Ti-Ag-Al compound Ti2AgAl in P4/mmm by r2SCAN → plasma frequency ω_p 4.59 eV, RMS Fermi velocity 4.82 ×10⁵ m/s, ρ_0λ product 12.4 ×10⁻¹⁶ Ω m², plasma frequency along the direction where it is lowest 3.73 eV, ħω_p (max) 4.97 eV, resistivity scaling figure of merit ρλ for the best axis 11.0 ×10⁻¹⁶ Ω m²
Hf3Ni7As4 in C2/m by r2SCAN → plasma frequency ω_p 2.24 eV, RMS Fermi velocity 2.48 ×10⁵ m/s, ρ_0λ product 26.1 ×10⁻¹⁶ Ω m², plasma frequency along the direction where it is lowest 1.84 eV, ħω_p (max) 2.45 eV, resistivity scaling figure of merit ρλ for the best axis 22.7 ×10⁻¹⁶ Ω m²
Ni-Rh-Ga-Al compound Ni2Rh4GaAl in P4/mmm by r2SCAN → plasma frequency ω_p 4.58 eV, RMS Fermi velocity 3.35 ×10⁵ m/s, ρ_0λ product 12.4 ×10⁻¹⁶ Ω m², plasma frequency along the direction where it is lowest 4.51 eV, ħω_p (max) 4.61 eV, resistivity scaling figure of merit ρλ for the best axis 12.3 ×10⁻¹⁶ Ω m²
anti-Th3P4-type Y4Sb3 by r²SCAN+rVV10 → plasma frequency ω_p 1.43 eV, RMS Fermi velocity 1.91 ×10⁵ m/s, ρ_0λ product 51.3 ×10⁻¹⁶ Ω m², transport spin polarisation 28 %
scandium platinum arsenide (Sc2PtAs) in Amm2 by r2SCAN → plasma frequency ω_p 3.40 eV, RMS Fermi velocity 4.90 ×10⁵ m/s, ρ_0λ product 22.0 ×10⁻¹⁶ Ω m², plasma frequency along the direction where it is lowest 2.40 eV, ħω_p (max) 4.64 eV, resistivity scaling figure of merit ρλ for the best axis 13.3 ×10⁻¹⁶ Ω m²
Bi3P in R3m by r²SCAN+rVV10 → plasma frequency ω_p 1.83 eV, RMS Fermi velocity 6.31 ×10⁵ m/s, ρ_0λ product 100 ×10⁻¹⁶ Ω m², plasma frequency along the direction where it is lowest 1.73 eV, ħω_p (max) 1.88 eV, resistivity scaling figure of merit ρλ for the best axis 90.9 ×10⁻¹⁶ Ω m²
Y3NiAl5 in P-62m by r2SCAN → plasma frequency ω_p 3.04 eV, RMS Fermi velocity 4.84 ×10⁵ m/s, ρ_0λ product 26.9 ×10⁻¹⁶ Ω m², plasma frequency along the direction where it is lowest 2.70 eV, ħω_p (max) 3.20 eV, resistivity scaling figure of merit ρλ for the best axis 25.8 ×10⁻¹⁶ Ω m²
La4PN2 in Cmcm by r2SCAN → plasma frequency ω_p 2.41 eV, RMS Fermi velocity 3.25 ×10⁵ m/s, ρ_0λ product 29.1 ×10⁻¹⁶ Ω m², plasma frequency along the direction where it is lowest 1.65 eV, ħω_p (max) 3.17 eV, resistivity scaling figure of merit ρλ for the best axis 18.0 ×10⁻¹⁶ Ω m²
Sr4Pd2Cu in Cm by r2SCAN → plasma frequency ω_p 2.48 eV, RMS Fermi velocity 4.32 ×10⁵ m/s, ρ_0λ product 36.9 ×10⁻¹⁶ Ω m², plasma frequency along the direction where it is lowest 2.00 eV, ħω_p (max) 2.90 eV, resistivity scaling figure of merit ρλ for the best axis 27.6 ×10⁻¹⁶ Ω m²
Ti-Rh-Ga compound TiRhGa5 in P4/mmm by r2SCAN → plasma frequency ω_p 5.25 eV, RMS Fermi velocity 7.06 ×10⁵ m/s, ρ_0λ product 13.0 ×10⁻¹⁶ Ω m², plasma frequency along the direction where it is lowest 4.04 eV, ħω_p (max) 5.76 eV, resistivity scaling figure of merit ρλ for the best axis 10.9 ×10⁻¹⁶ Ω m²
Mg-Au-In compound MgAu8In2 in Immm by r2SCAN → plasma frequency ω_p 6.57 eV, RMS Fermi velocity 9.97 ×10⁵ m/s, ρ_0λ product 11.9 ×10⁻¹⁶ Ω m², plasma frequency along the direction where it is lowest 5.97 eV, ħω_p (max) 7.05 eV, resistivity scaling figure of merit ρλ for the best axis 11.0 ×10⁻¹⁶ Ω m²
thulium manganese germanide (TmMn2Ge2) in I4/mmm by r2SCAN → plasma frequency ω_p 1.76 eV, RMS Fermi velocity 1.92 ×10⁵ m/s, ρ_0λ product 35.1 ×10⁻¹⁶ Ω m², plasma frequency along the direction where it is lowest 1.62 eV, ħω_p (max) 2.02 eV, resistivity scaling figure of merit ρλ for the best axis 33.9 ×10⁻¹⁶ Ω m²